Simulation summary

* dissociative electron ionisation of an isolated H$_2$SO$_4$ molecule giving neutral HOSO$_3$, H⁺ and 2 outgoing electrons, parent molecule: sulfuric acid: ωB97M-V//ωB97X-D3(BJ) (remark: not checked against measurements) thermodynamic threshold (T = 0 K) 18.11 eV
* monoclinic HfO$_2$($\bar{1}$11) hydroxylated to 2.3 bridged and 2.3 terminal OH groups/nm², surface O atom (bonded to Hf, and to Hf of the adsorbate; accepting an H bond from O; level with the adsorbate-free surface's top heavy atom) beside the adsorbed product of the step O-H* + HfCp2Cl2 → O-Hf(C5H5)2Cl* + HCl, θ = 0.76 nm⁻²: r2SCAN ΔSCF on r2SCAN+rVV10 geometries (remark: its lab check passed, but had no case like this; the product may have lower forms) oxygen 1s ionisation energy referred to the adsorbate-free surface's vacuum level after calibration against a single measured line 534.82 eV, oxygen 1s core-electron binding energy shift (ΔCEBE) from the same level in the substrate -0.39 eV, ΔBE_initial(O 1s) vs. substrate peak -0.35 eV, final-state (screening) contribution to the O 1s binding energy shift from the substrate line -0.04 eV
* R3m-phase InGaZnO$_4$ doped on the In site at Sc/(Sc + In) = 25 at.% (3.1×10²¹ Sc atoms/cm³), crystalline, Ga and Zn in distinct layers, ordered neutral dopants, lattice constants fixed at pristine r2SCAN values, SOC neglected: HSE06 on r2SCAN geometries (remark: this method missed its lab check) calculated shift in bandgap energy from the undoped to the doped crystal (host-like band edges) 0.280 eV
* antiparallel bilayer SnSe$_2$ sliding from AbC AcB to AbC BaC stacking, compressed along the stacking direction at 1 GPa, stacking written bottom first, anions in caps: optB86b-vdW (remark: not checked against measurements; sensitive to the choice of valence shells) barrier to relative in-plane translation of the layers 37.82 meV per unit cell, areal sliding energy barrier 2.976 meV Å⁻², interlayer shear strength 669 MPa
* m-ZrO$_2$ (011) slab in vacuum (P21/c, 16 cation layers), bare surfaces: r2SCAN+rVV10 (remark: not checked against measurements; the k-mesh can miss a band edge) electron affinity E$_{vac}$ − E$_C$ (bulk E$_C$, avg. of both faces) 2.14 eV
* Ru$_2$B$_3$ in P6$_3$/mmc, Fuchs–Sondheimer p = 0, no grain-boundary scattering, averaged over orientations: RPBE + a Boltzmann size-effect model (remark: not checked against measurements; its bulk resistivity comes from a calculation that missed its lab check) resistivity at 295 K for a film thickness of 5 nm 21.4 μΩ·cm, resistivity at 295 K for a film thickness of 10 nm 14.1 μΩ·cm, resistivity at 295 K for a film thickness of 20 nm 10.1 μΩ·cm, resistivity at 295 K for a film thickness of 50 nm 7.58 μΩ·cm
* GaAs (F-43m) with 6.25% of the As atoms replaced by C (1.4×10²¹ cm⁻³), periodic charge-neutral doping, pristine r2SCAN lattice constants, SOC not included: r²SCAN (remark: not checked against measurements) VBM position above E$_F$ in the charged, jellium-compensated undoped cell with the same hole count 0.346 eV
* the gas-phase reaction CdCl2 → CdCl + Cl: a collision-limit estimate on ωB97M(2)//PBE0-D3(BJ) (remark: not checked against measurements) upper-limit estimate of log10(k$_∞$ / s⁻¹) at T = 200 °C -24.7, upper-limit estimate of log10(k$_∞$ / s⁻¹) at T = 300 °C -17.4, upper-limit estimate of log10(k$_∞$ / s⁻¹) at T = 400 °C -12.3